Calculated properties

[r2SCAN + SOC + Boltzmann transport] A15 Mo3Ge (space group Pm-3n) (remark: the same calculation in r2SCAN missed its lab check): electron mean free path λ at 295 K, from the ρλ product and the phonon-limited resistivity = 6.13 nm, current-weighted electron mean free path at 295 K = 6.35 nm
[HSE06] Pca21-phase Hf0.5Zr0.5O2 with lanthanum on 6.25% of its cation sites, 1.56% of its O sites vacant to compensate and a further 1.56% vacant without compensation, fully relaxed Hf15Zr15La2O62 supercell, one special quasi-random structure (remark: not checked against measurements): BH = 194 GPa, GH = 100 GPa
[HSE06 on r2SCAN geometries] cadmium sulphide (CdS) (space group P63mc, no. 186), deformation-type intrinsic stacking fault (I2) on (0001), compressed by 3% perpendicular to the plane, with the work term for that constant stress included, periodic images 53 Å apart (remark: not checked against measurements): calculated bandgap narrowing = 0.035 eV, VBM shift relative to the perfect crystal = 0.012 eV, CBM shift relative to the perfect crystal = -0.023 eV, calculated band gap of the perfect crystal = 2.278 eV
[RPBE//rev-vdW-DF2] SiH3N(C(CH3)(NCH3))(CH3) adsorbed on Si-terminated IrSi(011) (axes b < a < c) (remark: the same calculation in rev-vdW-DF2 missed its lab check; some starts fell apart, so it may be short-lived): adsorption energy E_ads (negative = bound) = -0.25 eV, formation energy (gas-phase reference states: CH4, NH3, SiH4, H2) = 5.02 eV